First-principles data

r²SCAN predicts that InGa6As3Sb4 in R3m (-2% biaxial strain in the (0001) plane) has a lattice constant a of 4.160 Å, a lattice constant c of 73.67 Å, a density of 5.618 g/cm³, a mean distance to the nearest neighbour of 2.544 Å, a shortest distance from Ga to its first shell of neighbours of 2.451 Å and a longest distance from Ga to its first shell of neighbours of 2.660 Å. r²SCAN predicts that Ti2MoSi2 in #127 (lattice fixed to that of V2MoSi2) has a density of states within about 0.2 eV of the Fermi level of 0.394 states/eV per atom.